Simulation summary

At the r2SCAN+rVV10 shifted to the HSE06 gap level, HgCdTe2 [P-4m2] shows a theoretical absorption threshold measured from the band-gap energy of 0.04 eV, a direct absorption edge (α = 10 μm⁻¹) of 2.10 eV, a direct contribution to the absorption coefficient at 589 nm of 10 per μm and an ideal solar cell efficiency for a 0.5 μm thick absorber with direct absorption only of 22.9 %.
According to r²SCAN, PaPuP2 [#166] has a plasma frequency of 2.11 eV, a root-mean-square Fermi velocity of 2.52 ×10⁵ m/s, a ρ·λ of 30.4 ×10⁻¹⁶ Ω m², a minimum plasma frequency of 2.09 eV, a largest intraband plasma frequency of 2.15 eV and a ρλ along the most favorable axis of 30.3 ×10⁻¹⁶ Ω m².
At the r2SCAN+rVV10 level, LiSr2PuSe4 [#10] shows a DOS effective mass m_d* of the conduction band of 9.7 m0, an effective density of states for electrons at T = 300 K of 7.6e+20 cm^-3, an energy offset of the next same-spin conduction band of 0.23 eV, a valence-band hole effective mass of 2.8 m0, a DOS effective mass m*_DOS (holes) of 3.0 m0 and a hole effective density of states (Nv) at 300 K of 1.3e+20 cm^-3.
At the r²SCAN level, Ta5Mo4Cr [#123] shows a shear modulus G of 77.4 GPa, a Young's modulus (Y) of 208 GPa, a Poisson coefficient of 0.34, a ρ of 13.6 g/cm³, a K of 223 GPa and a universal anisotropy index (5G_V/G_R + K_V/K_R − 6) of 0.52.
At the r2SCAN+U level, Fe4O3F5 [#63] shows a Pugh's ratio B/G of 2.51, a v_l of 7.06 km/s, a shear-wave speed c_s of 3.60 km/s, a mean sound velocity v_m of 4.04 km/s, a Debye temperature T_D of 536 K and a minimum lattice thermal conductivity κ_min of 1.6 W m⁻¹ K⁻¹.
According to r²SCAN, Ho5Pt4 [Pnma] has a mean net atomic charge of Ho from Bader analysis of 1.58 e and a mean net atomic charge of Pt from Bader analysis of -1.98 e.
At the r2SCAN+rVV10 level, C12H8N4NiO2 [#14] shows a formation energy of -0.1 eV atom⁻¹.
According to r²SCAN, Y2MgIrO6 [#146] has a hole effective mass in the ab plane of 4.6 m0 and a hole effective mass along c of 3.0 m0.
According to r2SCAN+rVV10, SnBr4·5H2O [C2/c] has an EFG V_zz (Sn) of -3.87 ×10²¹ V/m² and a Sn quadrupolar asymmetry parameter η_Q of 0.23.
At the r2SCAN+rVV10 level, Ba4BiI3 [#13] shows a g(E_F) of 0.48 per eV per atom.
At the r²SCAN level, Fe3Rh4In [P4/mmm] shows a 3d-projected electron count per Fe site in the occupied bands of 6.4, an occupied Fe 3d band centre relative to E_F of -4.05 eV, a 4d-projected electron count per Rh site in the occupied bands of 8.4, an occupied Rh 4d band centre relative to E_F of -3.15 eV, a 5s-projected electron count per In site in the occupied bands of 1.2 and an occupied In 5s band centre relative to E_F of -7.05 eV.
At the r²SCAN level, KLi3PbO4 [#2] shows an elastic constant C11 of 139 GPa, an elastic constant C12 of 45.1 GPa, an elastic constant C13 of 43.3 GPa, an elastic constant C22 of 106 GPa, an elastic constant C23 of 43.9 GPa and an elastic constant C33 of 111 GPa.